Computed values

Task: estimate the TASK result for N_O point defect close to the interface of amorphous HfO₂ on amorphous InGaZn₄O₇ (layer: amorphous InGaZn₄O₇, distance from interface 2: 0.8 Å, bonded atoms: 1 Hf + 1 In + 2 Zn) (remark: one site in one model; a metastable level in HSE06; includes a wider rearrangement of the stack; the same calculation in HSE06 missed its lab check).
Answer: (+1/0) charge transition level above the VBM of amorphous InGaZn₄O₇ 1.00 eV

Task: estimate the HSE result for carbon interstitial close to the amorphous Al₂O₃/amorphous InGaZn₄O₇ interface (0.1 Å into the amorphous Al2O3 from interface 2, bonded to 2 O + 1 Zn at charge +3, bonded to 1 Ga + 1 O + 1 Zn at charge 0) (remark: one site in one model; one charge is only metastable; includes a wider rearrangement of the stack; the defect moves or rebonds away from this site; this method missed its lab check).
Answer: (+2/+1) charge transition level above the VBM of amorphous InGaZn₄O₇ 4.78 eV, separation between the amorphous InGaZn₄O₇ conduction-band edge and the +2/+1 trap level, EC − Et -2.31 eV, (+2/+1) charge transition level above the VBM of amorphous Al₂O₃ 4.88 eV, separation between the amorphous Al₂O₃ conduction-band edge and the +2/+1 trap level, EC − Et 0.55 eV, (+2/0) charge transition level above the VBM of amorphous InGaZn₄O₇ 3.80 eV and separation between the amorphous InGaZn₄O₇ conduction-band edge and the +2/0 trap level, EC − Et -1.33 eV